Computed values

a bilayer of WSiGeN4 (N-Ge-N-W-N-Si-N from the bottom) on WSiGeN4 (N-Si-N-W-N-Ge-N from the bottom) in AbBcBbA BcCaCcB stacking, sites lettered from the bottom, anions in capitals by HSE06 on r2SCAN+rVV10 geometries (remark: not checked against measurements) => atom-averaged electrostatic potential of the upper layer minus that of the lower layer 90.5 mV
amorphous mixed oxide of indium, gallium and zinc in the atomic proportions 1:3:2, O atom (bonded to 3 Ga and 1 Zn; 2.67 Å from the defect) at interstitial H (charge +1; as a hydroxyl; nearest metals Ga at 2.3 Å, Ga at 2.4 Å, Zn at 2.5 Å, Zn at 2.9 Å and Ga at 3.1 Å) by DFT-r2SCAN (remark: not checked against measurements; a learned potential made the glass; includes a lasting rearrangement of the glass; without the cell's charged background, about 0.2 eV higher per unit of positive charge; with the core hole its sign may differ) => initial-state chemical shift of the O 1s binding energy from its mean in the defect-free film 0.17 eV, defect-induced initial-state shift in the O 1s binding energy of the same atom -0.10 eV
α-cristobalite SiO2(101) with 2.4 OSiMe3 and 2.4 OH per nm², etch step (*O)Si(CH3)3 + HF(g) + NH3(g) → *OH + NH3(g) + SiF(CH3)3(g) (HF breaking the last Si-O back bond, with NH3 as the proton's relay), 1.63 nm² cell by transition-state theory on rev-vdW-DF2//r2SCAN+rVV10 (remark: r2SCAN+rVV10 missed its lab check on barriers) => base-10 logarithm of the forward rate constant in s⁻¹ at 25 °C, with the adsorbed state as the initial state -8.7, base-10 logarithm of the forward rate constant in s⁻¹ at 250 °C, with the adsorbed state as the initial state 0.4, base-10 logarithm of the forward rate constant in s⁻¹ at 600 °C, with the adsorbed state as the initial state 5.2
amorphous mixed oxide of indium, gallium and zinc in the atomic proportions 2:3:1, In atom (bonded to 5 O; to 6 O without the defect; 3.95 Å from the defect) at an O vacancy holding two H (charge +2; as one H on metal and a hydroxyl; the missing O was bonded to 1 In and 2 Ga; nearest metals Ga at 1.8 Å, In at 2.2 Å, Ga at 2.5 Å, Ga at 3.4 Å and Ga at 3.8 Å) by DFT-r2SCAN (remark: such values missed their lab check, which had only other elements; a learned potential made the glass) => ¹¹⁵In NMR quadrupolar coupling parameter C_Q -119 MHz, η (EFG) 0.76
AlAs (F-43m), under a constant hydrostatic tension of 2 GPa, in shear on (111) along [11-2], other stresses relaxed, stress and strain counted from the hydrostatic state by DFT-r2SCAN => minimum eigenvalue of the acoustic tensor at 38.5% shear strain 4.1 GPa
H transfer to the surface (SiH3Cl* → SiH2Cl* + H*) on the Si-terminated (112) slab of tetragonal MoSi2 with a preadsorbed F layer of 16.9 atoms nm⁻², 1.24 nm² cell by harmonic transition-state theory on RPBE//rev-vdW-DF2 (remark: the surface itself rearranges; the layer rearranges into a higher form than its reference, and a lower one may exist; the layer has a lower arrangement that the search missed; may include a further rebuilding of the surface) => log10 of the site-normalized backward rate constant in s⁻¹ at unit coverages, 300 °C 2.3
Ru2Al3 (I4/mmm), Hf atom occupying a Ru lattice site by RPBE on r2SCAN geometries (remark: not checked against measurements) => heat of solution of hafnium (references: bulk Hf and bulk Ru) 1.40 eV
the reaction Mo(CH2CHCH2)Cp(CO)2* → Mo(CH2CHCH2)(CO)2* + (Cp)* on Mo(321) precovered with 10.8 H per nm², 1.67 nm² cell by harmonic transition-state theory on rev-vdW-DF2 (remark: this method missed its lab check on clean surfaces' barriers; an adsorbate's ring lies on the surface, and has nearly left its metal; the barrier may be too high, as the path starts above the reactants' lowest state; may be too fast, as any rise to the separated fragments isn't counted) => log10(kf/s⁻¹) at 200 °C 8.5, log10(kf/s⁻¹) at 300 °C 9.4, log10(kf/s⁻¹) at 400 °C 10.1
Ta in the fcc-Cu Σ9(111)/(-1-15)[1-10] asymmetric tilt GB, substituting for Cu 3.2 Å from the boundary plane, one solute atom per 1.00 nm² by DFT-r2SCAN (remark: this method missed its lab check) => E_seg relative to a substitutional site in bulk Cu (negative if bound) -0.33 eV
Mo2C (Pbcn), Pt atom occupying a C lattice site by optB86b-vdW on r2SCAN geometries (remark: not checked against measurements) => Pt impurity formation energy, referenced to bulk Pt and diamond 5.18 eV
GaAl3P4 (P-43m), C atom occupying an Al lattice site, an ordered alloy by DFT-r2SCAN => unpaired electron number in the q = +1 state 0.0, unpaired electron number in the q = 0 state 1, unpaired electron number in the q = -1 state 0.0, local magnetic moment on the C atom in charge state 0, within its PAW sphere 0.30 Bohr magnetons
Zn2SnO4 (P4122) with Mo on 25% of the Sn sites (3.1×10²¹ cm⁻³), periodic array of neutral dopants, at the undoped r2SCAN lattice, no spin-orbit coupling by DFT-r2SCAN (remark: not checked against measurements) => magnetic moment per dopant atom 2 Bohr magnetons, local magnetization on Mo 1.68 Bohr magnetons, moment carried by the atoms neighbouring molybdenum 0.08 Bohr magnetons
wurtzite AlN (P63mc), Be on Al's site next to C on N's site, charge +1, spin 1/2, about Cs symmetry, nucleus: C with 1 N at 1.53 Å, 1 Be at 1.85 Å and 3 Al at 1.94 to 2.23 Å, part of the defect and with the most spin by DFT-HSE06 (remark: this charge is never the stable one) => ¹³C Fermi contact term a 39.8 MHz, anisotropic ¹³C HFC A_aniso (A∥ = A_iso + 2A_aniso) 52.6 MHz, integrated spin magnetization in the atom's Voronoi volume 0.563 electrons, net s-electron spin within the atom's projector augmented-wave sphere 0.016 electrons, spin-up minus spin-down p occupation in the atom's PAW sphere 0.283 electrons
Pca2₁ ZrO2 with 6.25% Sn on the cation sites, (111) film at +2% biaxial strain, one quasi-random Zr30Sn2O64 cell, lowest unconstrained path found for polarization reversal in 32 formula units by DFT-PBEsol (remark: not checked against measurements; the saddle is unconfirmed) => barrier height for polarization switching 19.1 meV per formula unit
amorphous ternary oxide containing gallium and zinc in a mole ratio of 5 to 1, Ga atom (bonded to 4 O; 3.61 Å from the defect) at an O vacancy (charge +2; the missing O was bonded to 2 Ga and 1 Zn; nearest metals Ga at 1.6 Å, Ga at 2.4 Å, Zn at 2.8 Å, Ga at 3.4 Å and Ga at 3.6 Å) by LAK on r2SCAN geometries (remark: such values missed their lab check; a learned potential made the glass) => ⁷¹Ga NMR quadrupolar coupling parameter C_Q -11.2 MHz
amorphous HfO2 with a surface fluorine concentration of 6.7 at./nm², band of the antisymmetric Hf-F stretch of F bonded to two Hf (one mode per cell), 1.2 nm² cell by rev-vdW-DF2 (remark: not checked against measurements; one small patch, and a learned potential made the glass) => infrared intensity I⊥ (per cell, field perpendicular to the surface plane) 3.4 km/mol
amorphous ternary oxide containing gallium and zinc in a mole ratio of 2 to 1, Ga atom (bonded to 4 O; 3.20 Å from the defect) at an O vacancy (charge +2; the missing O was bonded to 2 Ga and 1 Zn; nearest metals Zn at 2.6 Å, Zn at 3.0 Å, Ga at 3.1 Å, Ga at 3.2 Å and Ga at 3.6 Å) by LAK on r2SCAN geometries (remark: such values missed their lab check; a learned potential made the glass) => ⁷¹Ga NMR quadrupolar coupling parameter C_Q 15.0 MHz
HfZrO4 (Pc), Ta–H defect pair (Ta_Hf–H_i), polar orthorhombic phase, Hf and Zr in alternate (001) planes, charge -1, spin 1/2, about C1 symmetry, nucleus: O with 2 Zr at 2.05 to 2.16 Å, 1 Hf at 2.06 Å and 1 Ta at 2.75 Å, 2.75 Å from the atom with the most spin by DFT-HSE06 => a_iso(¹⁷O) -10.1 MHz, A_dip(¹⁷O) (A∥ = A_iso + 2A_dip) -0.83 MHz, CQ(¹⁷O) -1.07 MHz, quadrupole asymmetry parameter 0.89, integrated spin magnetization in the atom's Voronoi volume 0.011 electrons, net s-electron spin within the atom's projector augmented-wave sphere 0.001 electrons
4H-SiC (P63mc), vanadium atom occupying a Si lattice site next to the C self-interstitial, 4H polytype, charge 0, spin 1/2, on the quasi-cubic site of Si, about Cs symmetry, nucleus: V with 5 C at 1.87 to 2.04 Å, part of the defect and with the most spin by DD-PBE0 on HSE06 geometries (remark: transition-metal guests' couplings missed their lab check; the orbital term is left out, and may be large) => A_iso(⁵¹V) -56.0 MHz, ⁵¹V anisotropic hyperfine coupling constant b (A∥ = A_iso + 2b) -53.7 MHz
initially bare Cu2O(111), after adsorbing 2.4 HCl per nm², 1.24 nm² cell by r2SCAN+rVV10 (remark: a rebuilt layer, which a real surface needn't reach) => avg. Bader partial charge prior to modification, surface Cu binding 1 added Cl 0.32 e, Q_Bader (mean, after modification) of surface Cu bonded to 1 added Cl 0.51 e, mean length of the intact back bonds to Cu, O before the modification (surface Cu bonded to 1 Cl of the added atoms) 2.319 Å, mean length of the intact back bonds to Cu, O after the modification (surface Cu bonded to 1 Cl of the added atoms) 2.515 Å
PtAl2 (Fm-3m), fluorite-type structure, in tension along [210], other stresses relaxed by DFT-r2SCAN => E (small strain) 114 GPa
O vacancy close to the o-HfO2(100)/a-Al2O3 heterointerface, 4.2 Å into the amorphous Al2O3 from interface 1, at a site bonded to 3 Al by TASK (remark: one site in one model; a metastable level in HSE06; the same calculation in HSE06 missed its lab check) => ε(+1/0) above the valence band of orthorhombic-phase HfO2 3.44 eV
Nb2N (P-31m), Mn on Nb's site, rich limits set by the pure elements or spontaneous vacancies, ignoring other compounds by RPBE on r2SCAN geometries (remark: not checked against measurements) => Mn impurity formation energy in the Nb-rich limit, referenced to bulk Mn 1.45 eV, Mn impurity formation energy in the N-rich limit, referenced to bulk Mn 0.23 eV
heavily doped GaP (F-43m) with 3.12% substitution of Ga by Be ([Be] = 7.7×10²⁰ cm⁻³), periodic array of neutral dopants, at the undoped r2SCAN lattice, no spin-orbit coupling by LAK on r2SCAN geometries (remark: the same calculation in HSE06 missed its lab check) => calculated energy gap change due to doping, between the band edges of host character -0.001 eV
AlF3, recoiling Al atom, α-AlF3 structure, bonded to 6 F, 176-atom cell at 0 K, kicked along [-0.73 1 -0.27 0.68], 43° from pointing at a bonded neighbour, on a line that passes 0.8 Å from the F atom 3.6 Å ahead by r2SCAN molecular dynamics (remark: not checked against measurements; from the kinematics of one head-on collision with a free atom) => threshold H ion energy for any lasting displacement damage 205 eV, threshold He ion energy for any lasting displacement damage 63.1 eV, threshold B ion energy for any lasting displacement damage 34.8 eV, threshold F ion energy for any lasting displacement damage 29.3 eV, threshold Ar ion energy for any lasting displacement damage 29.5 eV, threshold As ion energy for any lasting displacement damage 36.5 eV
bare Si0.5Ge0.5(100) slab with surface dimers buckled in a p(2 × 2) pattern, surface Ge atom (bonded to 3 Si, and to Hf of the adsorbate; 0.3 Å below the adsorbate-free surface's top heavy atom) beside intact adsorbed Hf(NMe2)4, coverage 0.82 per nm² by HSE06 ΔSCF on r2SCAN+rVV10 geometries (remark: its lab check passed, but had no case like this; one random arrangement of the alloy; a 3p hole stands in for the 3d one; a bond of the surface opens) => BE(Ge 3d5/2) relative to E_vac of the surface prior to adsorption (single-line experimental calibration) 33.29 eV, Ge 3d5/2 binding energy shift relative to the substrate peak -0.65 eV
freely suspended single-layer graphene, one impact of a neutral 50 eV Ar atom, incident at 55° from the normal, on a line that passes 1.92 Å from C at the top and 1.27 Å from C at the top, slab at 0 K by r2SCAN molecular dynamics (remark: one trajectory, not a mean) => Ar projectile depth at deepest penetration (from the topmost host atom, positive downward) -1.19 Å, smallest projectile–C internuclear distance during the collision 1.60 Å, maximum E_recoil over all C atoms of the slab 3.82 eV
the reaction HCOOH* → COOH* + H* on Ir(211) precovered with 1.6 (MeCp) per nm², 1.82 nm² cell by optB88-vdW//rev-vdW-DF2 (remark: not checked against measurements) => reaction energy for separately adsorbed reactants and products -0.97 eV
Zn and Ge co-doped wurtzite AlN (8.33% and 8.33% of cation sites, respectively), stress-free, one quasi-random Al40Zn4Ge4N48 cell by r2SCAN+rVV10 => ⟨u⟩ 0.3805
the reactant complex of the gas-phase protolysis W(CH3)4(NH2)2 + NH3 → W(CH3)3(NH2)3 + CH4, singlet by PW6B95-D3(BJ)//ωB97X-D3(BJ) (remark: not checked against measurements) => enthalpy relative to the separated reactants at 298 K -37.0 kJ mol⁻¹
bilayer of GaSe-type GaInSe2 (Se-In-Ga-Se from the bottom) on ZrSe2 in AbC BccB stacking, sites lettered from the bottom, anions in capitals, strained to a common lattice by rev-vdW-DF2 (remark: not checked against measurements) => potential step (top vacuum minus bottom vacuum) 249.3 mV, rigid-layer shear (C) mode frequency 10.8 cm⁻¹, interlayer breathing frequency ωLB in the rigid-layer model 27.9 cm⁻¹
Zn2SnO4 (P4122) with Hf on 3.12% of the Zn sites (7.7×10²⁰ cm⁻³), periodic array of neutral dopants, site beside 6 O, at the undoped r2SCAN lattice, no spin-orbit coupling by LAK on r2SCAN geometries (remark: not checked against measurements) => Fermi energy measured from the bottom of the conduction band in the dopant-free host with as many added electrons and a uniform neutralizing background 1.366 eV